Computed values

When ZrWN2 (P-3m1) is calculated with LDA (VWN), the electronic DOS in a window of about ±0.2 eV centered on the Fermi energy is 0.295 states/eV per atom.
When AlMo (#65) (at the lattice parameters of TiMo) is calculated with PBEsol (remark: doubtful), the electronic DOS in a window of about ±0.2 eV centered on the Fermi energy is 0.666 states/eV per atom.
We ran r2SCAN on Pt$_2$AgZn (#47) and found that its electronic DOS in a window of about ±0.2 eV centered on the Fermi energy is 0.315 states/eV per atom and its mean magnitude of the group velocity on the Fermi surface is 8.599 10⁵ m/s.
When WSiC$_2$ (#115) is calculated with LDA, the electronic DOS in a window of about ±0.2 eV centered on the Fermi energy is 0.656 states/eV per atom and the mean magnitude of the group velocity on the Fermi surface is 4.161 10⁵ m/s.